Calculated properties

- MnRh3O8 (R-3m): rev-vdW-DF2 lattice parameter a 6.034 Å, lattice parameter c 13.00 Å, density ρ 5.973 g/cm^3, mean nearest-neighbour (NN) spacing 1.948 Å
- tetragonal Ir$_{4}$Rh$_{4}$Zn$_{4}$Al$_{3}$Ge (P$\bar{4}$2m): PET-OMAD-S (machine-learned potential) (remark: without LO-TO splitting) maximum zone-center phonon frequency (no LO-TO splitting) 364 cm-1
- tetragonal NpSbTe (P4/nmm): PBEsol D(E) averaged from about 0.2 eV below to about 0.2 eV above E$_{F}$ 2.682 states/eV per atom, spin polarization around the Fermi energy 89.76 %, G$_{VRH}$ 37.70 GPa, VRH-averaged elastic modulus E 95.96 GPa, elastic constant C$_{11}$ 115.7 GPa, elastic constant C$_{12}$ 81.75 GPa
- cubic PuNi$_{3}$ (Pm$\bar{3}$m): LDA (VWN) (remark: doubtful) D(E) averaged from about 0.2 eV below to about 0.2 eV above E$_{F}$ 2.981 states/eV per atom, spin polarization around the Fermi energy 96.75 %, maximum local spin moment 4.173 Bohr magnetons